amorphous indium gallium zinc oxide with an atomic ratio of In:Ga:Zn = 1:3:2, Ga atom (neighbours O at 1.83, 1.85 and 1.91 Å; H at 1.62 Å; nearest metal Ga at 2.86 Å; 1.62 Å from the defect) at an O vacancy holding one H (charge 0; as H on metal; the missing O was bonded to 1 In and 3 Ga; nearest metals Ga at 1.7 Å, In at 2.2 Å, Ga at 2.3 Å, Ga at 2.4 Å and Ga at 3.0 Å) by LAK on r²SCAN geometries (remark: a learned potential made the glass; this form is never the stable one in HSE06) -> local s spin magnetization inside the PAW sphere 0.011 electrons, l = 1 projected spin population in the atom's PAW augmentation sphere 0.024 electrons, d spin density integrated over the atom's PAW sphere 0.004 electrons